Simulation summary

r²SCAN predicts that Sc$_2$Fe$_2$CP$_2$ (C2/m) has a largest on-site spin moment (sphere-integrated) of 0.90 μ_B.